rock-salt hafnium nitride (No. 225), (001) slab, 4.5 Å thick / PBE / surface energy 1.49 J/m²
In2Ga3Sb5 (No. 44), (100) slab, 8.9 Å thick / WC (remark: doubtful: it includes the strain energy of another functional's geometry) / surface energy 0.51 J/m²
chalcopyrite copper aluminum diselenide (No. 122), (110) slab, 4.0 Å thick / PET-OMAD-S (machine-learned potential) / surface energy 0.38 J/m²
CuTe2I (No. 14), (110) slab, 8.0 Å thick / PBEsol / surface energy 0.30 J/m²
wurtzite aluminum antimonide, (10-10) slab, 11.3 Å thick / PET-OMat-S (machine-learned potential) / surface energy 0.48 J/m²
L12 ScIr3, (111) slab, 9.0 Å thick / PBE (remark: doubtful: it includes the strain energy of another functional's geometry) / surface energy 2.21 J/m²
WSiC2 (No. 160), (11-20) slab, 6.2 Å thick / PET-OMat-S (machine-learned potential) / surface energy 1.94 J/m²
Al4AsSb3 (No. 160), (11-20) slab, 10.7 Å thick / PBEsol / surface energy 0.62 J/m²
TiNbGe4 (No. 22), (110) slab, 8.6 Å thick / PBEsol / surface energy 2.02 J/m²
L10 CoPt, (101) slab, 6.5 Å thick / MACE-MPA-0 (machine-learned potential) / surface energy 1.79 J/m²
TiNbSi4 (No. 38), (010) slab, 3.5 Å thick / PET-MAD-S 1.6 (machine-learned potential) / surface energy 2.10 J/m²
Mg3SSeTe (Imm2), (100) surface, 8.5 Å film / PBE+D3(BJ) (remark: doubtful: it includes the strain energy of another functional's geometry) / surface energy 0.61 J/m²
Li4BaP2 (No. 141), (110) slab, 4.9 Å thick / PBEsol / surface energy 0.78 J/m²
titanium dioxide (No. 62), (010) slab, 3.7 Å thick / MACE-MPA-0 (machine-learned potential) (remark: doubtful) / surface energy 0.33 J/m² [experiment: TiO2 (rutile, P42/mnm): mean surface energy = 2.2 J/m² (calorimetry)]
Na2MnCl4 (No. 55), (010) slab, 6.0 Å thick / PBE / surface energy 0.22 J/m²
RuCoPtNi (No. 99), (110) slab, 5.6 Å thick / PBEsol / surface energy 2.80 J/m²
RhNiAl2 (No. 123), (110) slab, 6.2 Å thick / PBEsol / surface energy 1.87 J/m²
wurtzite indium nitride, (11-20) slab, 7.2 Å thick / PBE / surface energy 1.25 J/m²
khatyrkite (Al2Cu), (100) slab, 8.9 Å thick / EAM (force field) / surface energy 1.14 J/m²
ilmenite-type magnesium metagermanate, (0001) slab, 9.3 Å thick / rigid-ion Morse (force field) / surface energy 1.23 J/m²
Ga3PAsSb (No. 156), (11-20) slab, 4.1 Å thick / LDA (remark: doubtful: it includes the strain energy of another functional's geometry) / surface energy 0.60 J/m²
bismuth oxyselenide (No. 139), (100) slab, 5.8 Å thick / LDA / surface energy 0.99 J/m²
FeCo2Se4 (No. 12), (001) slab, 10.7 Å thick / PET-OMat-S (machine-learned potential) / surface energy 0.84 J/m²
γ''-iron mononitride, (110) slab, 10.5 Å thick / revPBE (remark: doubtful) / surface energy 1.38 J/m²